We ran ωB97X on NaLiMgSe2 (P3m1, #156) (constrained to the NaLiMgS2 lattice) and found that its calculated band gap is 8.35 eV.